PBEsol on HSE06 geometries gives the Sc_Si defect in c-elemental silicon (charge 0, spin 1/2, about Cs symmetry, nucleus: Si with 4 Si at 2.32 to 2.36 Å, 2.32 Å from the atom with the most spin) (remark: sensitive to the k-mesh) a Voronoi spin population of the atom of 0.018 electrons. r2SCAN on HSE06 geometries predicts that the Sc_Si defect in alpha-quartz silicon(IV) oxide [P3221] (charge 0, spin 1/2, about C1 symmetry, nucleus: Si with 4 O at 1.60 to 1.63 Å, 3.47 Å from the atom with the most spin) (remark: HSE06, which gave the structure, may spread the hole too far) has a Voronoi spin population of the atom of -0.001 electrons. PBEsol on HSE06 geometries predicts that Y on Hf's site in monoclinic HfO2 [P21/c] (charge 0, spin 1/2, about C1 symmetry, nucleus: Hf with 7 O at 2.05 to 2.25 Å, 3.52 Å from the atom with the most spin) (remark: a lower, rearranged state exists) has a Voronoi spin population of the atom of -0.003 electrons. r2SCAN on HSE06 geometries gives a vacancy of Si next to interstitial O in 4H-SiC [P63mc] (4H polytype, charge +1, spin 1/2, on the hexagonal site of Si, about Cs symmetry, nucleus: Si with 4 C at 1.84 to 1.89 Å, 1.84 Å from the atom with the most spin, mean of 3 alike) (remark: a lower, rearranged state exists) a Voronoi spin population of the atom of 0.007 electrons.